| crystal | space group | case | theory | remark | result |
|---|---|---|---|---|---|
| LaAgOSe | P4/nmm | - | DFT (PBEsol) | - | electron band mass 0.24 m₀ |
| ordered CdS0.25Te0.75 | No. 160 | neutral V_Te defect (site 1 of 3), 32-atom simulation cell, with respect to the elemental phases | r2SCAN-L | doubtful: it includes the strain energy of another functional's geometry | E_f 2.61 eV |
| Ni3Rh | No. 139 | (100)-oriented surface, film thickness 7.1 Å | r2SCAN meta-GGA | - | vacuum work function 4.88 eV |
| NbV5W4 | P4/mmm | (110) surface, 8.6 Å film | r2SCAN meta-GGA | - | N(E) within ~0.2 eV of EF 0.962 states/eV per atom |